First-principles data

PtAsF, free-standing 2D crystal, uniaxial strain εyy = +0.75%, y in-plane and ⊥ shortest lattice vector / DFT-PBEsol / elastic strain energy: 0.167 meV atom⁻¹ / uniaxial stress (tension positive): 0.321 N/m
Zr2InC MAX phase (P6_3/mmc), under biaxial strain of +3% in the (0001) plane, other dimensions fixed / MACE-MPA-0 (machine-learned potential) / elastic strain energy: 29.02 meV atom⁻¹ / average in-plane stress (σxx + σyy)/2 (tensile > 0): 7.739 GPa
monoclinic Hf2TiVO8 (Cm), -2.25% [001] uniaxial strain / CHGNet 0.3.0+D3(BJ) (machine-learned potential) / elastic strain energy: 2.751 meV atom⁻¹ / uniaxial stress σ (positive in tension): -2.934 GPa
NbAl5 (P6322), +1.6% uniaxial strain along [0001] / optB88-vdW / elastic strain energy: 1.061 meV atom⁻¹ / uniaxial stress σ (positive in tension): 1.586 GPa
hexagonal Na2LiSbO4 (P-6m2), under biaxial strain of +1% in the (0001) plane, other dimensions fixed / DFT-PBEsol / elastic strain energy: 1.376 meV atom⁻¹ / average in-plane stress (σxx + σyy)/2 (tensile > 0): 2.000 GPa
CdZn2O3 (Cm), +1.5% shear strain between [100] and [010] / DFT (LDA) / elastic strain energy: 0.226 meV atom⁻¹ / τ_shear: 0.378 GPa
tetragonal Cs5Sr2As3 (I4/mmm), under biaxial strain of +1.5% in the (100) plane, other dimensions fixed / WC / elastic strain energy: 2.519 meV atom⁻¹ / average in-plane stress (σxx + σyy)/2 (tensile > 0): 0.647 GPa
rhombohedral In2PAs (R3m), +2.4% biaxial strain parallel to (0001) / PBE+D3(BJ) / elastic strain energy: 11.27 meV atom⁻¹ / average in-plane stress (σxx + σyy)/2 (tensile > 0): 2.682 GPa
orthorhombic ZrTi3O8 (Cmmm), -2.4% biaxial strain parallel to (010) / PET-OMat-S (machine-learned potential) / elastic strain energy: 24.68 meV atom⁻¹ / average in-plane stress (σxx + σyy)/2 (tensile > 0): -15.42 GPa
TiTaW2Mo4 (P4/mmm), +2.25% biaxial strain in the (001) plane / EAM (force field) / elastic strain energy: 19.89 meV atom⁻¹ / average in-plane stress (σxx + σyy)/2 (tensile > 0): 8.521 GPa
rhombohedral Ta4Nb3C7 (R3m), -1% biaxial strain parallel to (0001) / PET-OMat-S (machine-learned potential) / elastic strain energy: 3.604 meV atom⁻¹ / average in-plane stress (σxx + σyy)/2 (tensile > 0): -5.174 GPa
pyrochlore Y2Mn2O7, -0.75% biaxial strain parallel to (001) / SevenNet-l3i5 (machine-learned potential) / elastic strain energy: 1.334 meV atom⁻¹ / average in-plane stress (σxx + σyy)/2 (tensile > 0): -2.483 GPa
trigonal RbFeMo2O8 (P-3m1), -3% [1-100] uniaxial strain / PET-OMat-S (machine-learned potential) / elastic strain energy: -1.055 meV atom⁻¹ / uniaxial stress σ (positive in tension): 0.217 GPa
orthorhombic TaNbMo2Al12 (Pmmm), +3% biaxial strain parallel to (001) / PET-OMat-S (machine-learned potential) / elastic strain energy: 22.34 meV atom⁻¹ / average in-plane stress (σxx + σyy)/2 (tensile > 0): 7.364 GPa
InBP2 (P-4m2), +1.5% biaxial strain in the (001) plane / PET-OMAD-S (machine-learned potential) / elastic strain energy: 3.593 meV atom⁻¹ / average in-plane stress (σxx + σyy)/2 (tensile > 0): 2.164 GPa
cubic BaTiO3, uniaxial ε_[110] = -2.4%, ε⊥ = 0 / SevenNet-l3i5 (machine-learned potential) / elastic strain energy: 7.436 meV atom⁻¹ / uniaxial stress σ (positive in tension): -7.751 GPa
orthorhombic Zr4O7Te (Pmm2), -2.4% [010] uniaxial strain / PET-OMAD-S (machine-learned potential) / elastic strain energy: 4.416 meV atom⁻¹ / uniaxial stress σ (positive in tension): -3.990 GPa
macedonite (PbTiO3), -1.2% biaxial strain parallel to (001) / TPSS / elastic strain energy: 2.693 meV atom⁻¹ / average in-plane stress (σxx + σyy)/2 (tensile > 0): -2.672 GPa
orthorhombic FeCo5Pt6 (Cmmm), -1.5% biaxial strain parallel to (001) / MACE-MPA-0 (machine-learned potential) / elastic strain energy: 8.393 meV atom⁻¹ / average in-plane stress (σxx + σyy)/2 (tensile > 0): -6.735 GPa
cubic K2SnBr6 (Fm-3m), -1.6% biaxial strain in the (001) plane / DFT (r2SCAN) / elastic strain energy: 1.285 meV atom⁻¹ / average in-plane stress (σxx + σyy)/2 (tensile > 0): -0.371 GPa
trigonal GeSi2 (P3m1), -2% [0001] uniaxial strain / DFT-PBEsol / elastic strain energy: 4.428 meV atom⁻¹ / uniaxial stress σ (positive in tension): -3.369 GPa
monoclinic Sc2In3GaN6 (Cm), -1.2% biaxial strain parallel to (001) / DFT-PBEsol / elastic strain energy: 4.005 meV atom⁻¹ / average in-plane stress (σxx + σyy)/2 (tensile > 0): -4.508 GPa
tetragonal CsPbBr2Cl (P4/mmm), under biaxial strain of +2% in the (110) plane, other dimensions fixed / DFT-PBE / elastic strain energy: 4.155 meV atom⁻¹ / average in-plane stress (σxx + σyy)/2 (tensile > 0): 0.815 GPa
Ba2SrTi3O9 (Pm), +2.4% biaxial strain in the (001) plane, other dimensions held / rigid-ion Morse (force field) (remark: doubtful) / elastic strain energy: 15.20 meV atom⁻¹ / average in-plane stress (σxx + σyy)/2 (tensile > 0): 7.559 GPa